1. XeF2 adsorbed on hydroxylated monoclinic ZrO2(-111), with 4.5 bridging OH per nm², coverage 0.75 per nm², reacted: split into Xe (unbound) and 2 × F (on Zr), 2 Xe-F bonds opened: r2SCAN+rVV10 (remark: not checked against measurements; other products may be lower) reactive adsorption energy relative to the gas-phase molecule (negative = exothermic) -3.25 eV
2. SiH2 on Si(100)-(2×1) where every dimer carries one OH on one atom and one H on the other, the OH always on the same side of the row, coverage 0.85 per nm², reacted: SiOH3 (with OH from the surface, on Si): HSE06-D3//r2SCAN+rVV10 (remark: not checked against measurements; other products may be lower) reactive adsorption energy relative to the gas-phase molecule (negative = exothermic) -3.30 eV
3. GeCl4 adsorbate on TiN(111) capped with a saturated NH layer in place of the next N layer, coverage 1.08 per nm², reacted: split into GeCl3 (unbound) and Cl (on Ti), 1 Ge-Cl bond opened: rev-vdW-DF2 (remark: not checked against measurements; an idealized termination; other products may be lower) reactive adsorption energy relative to the gas-phase molecule (negative = exothermic) -1.62 eV
4. ClF3 on 4H-SiC(0001) terminated by one H atom per surface Si atom, coverage 1.02 per nm², reacted: split into FCl (unbound) and 2 × F (on Si), 2 Cl-F bonds opened: r2SCAN+rVV10 (remark: not checked against measurements; other products may be lower) reactive adsorption energy relative to the gas-phase molecule (negative = exothermic) -6.92 eV